Simulation summary

Compound & Symmetry & Theory & Cell volume per atom [Å3/atom] \\
\hline
Sc2RuCu2 & I4/mmm, no. 139 & PET-OMat-S (machine-learned potential) & 15.8 \\